Crystal & Space group & Theory & Electronic density of states near the Fermi level (within about 0.4 eV) [states/eV per atom] \\
\hline
Hf3TiBi4 & Pmmn & rVV10 & 0.915 \\